Computed values

Within LAK on r2SCAN geometries, a Zn atom (bonded to 4 O; 3.47 Å from the defect) at interstitial H (charge +1; as a hydroxyl; nearest metals In at 2.5 Å, In at 2.7 Å, In at 2.7 Å, Zn at 2.7 Å and Ga at 2.7 Å) in amorphous phase of InGaZnO₄ (3 K/ps quench) (remark: such values missed their lab check; a learned potential made the glass) is found to have a zinc-67 quadrupolar coupling C_Q of 25.6 MHz.